Calculated properties

Compound & Space group & System & Theory & Remark & Result \\
\hline
SiC & P63mc & interstitial H at the triple Shockley stacking fault (5,3) on (0001), 4H polytype, Zhdanov numbers counted towards the Si face, charge +1 & r²SCAN (VASP) & not checked against measurements; a relaxation didn't converge; uncertain by about 0.01 eV from the potential step across the fault & energy of segregation from the guest's lower-energy side of the polar fault to its preferred site within or next to the fault (negative when bound) 0.074 eV \\
ruthenium & P6$_{3}$/mmc & copper on a ruthenium site at an I1-type (0001) stacking fault & RPBE on r²SCAN geometries & not checked against measurements; the reference site may not be converged & segregation energy at the site closest to the fault plane (negative = bound) -0.247 eV \\